Computed values

With r2SCAN+U, we obtain for the gadolinium copper titanium oxide Gd2CuTiO6 [P-1, triclinic] a density of 7.45 g/cm³.
Calculations on Mg7Ge2Bi2 [Fd-3m, cubic] with hybrid DFT (HSE06) yield a calculated band gap of 0.51 eV.